DFT results

otherwise Cl-covered Si(001)-2×1, reaction Ge2H6(g) → Ge2H5* + H* (dissociative adsorption) at the two atoms of one dimer (bare Si and bare Si), 2.36 nm² cell by r2SCAN+rVV10 => ΔZPE‡ relative to the adsorbed pre-reaction complex -0.04 eV, ΔE_ZPE of the TS, referenced to infinitely separated reactants -0.02 eV, ZPE correction to E_ads (before reaction) 0.02 eV, zero-point correction to the reaction energy (from the separated reactants to the product) 0.06 eV